Computed values

With GGA-PBE, we obtain for InCoAgPd3 (space group P3m1) a density of states within about 0.2 eV of the Fermi level of 1.016 states/eV per atom, a spin polarisation near the Fermi level of -62.03 % and a largest spin moment on one atom of 2.123 μB.
With GGA-PBEsol, we obtain for a freestanding sheet of FeSe (under an in-plane biaxial strain of +1%) (remark: doubtful) a density of states within about 0.2 eV of the Fermi level of 0.679 states/eV per atom, an energy relative to the unstrained cell of 1.677 meV/atom and a mean in-plane stress, positive in tension of 0.838 N/m.
With GGA-PBEsol, we obtain for vacancy-ordered double perovskite SnRb2Br6 (space group Fm-3m) a volume of 33 Å³ per atom.
Calculations on InScN2 (space group P3m1) (at 6 GPa) with HSE yield a theoretical smallest direct gap of 2.699 eV.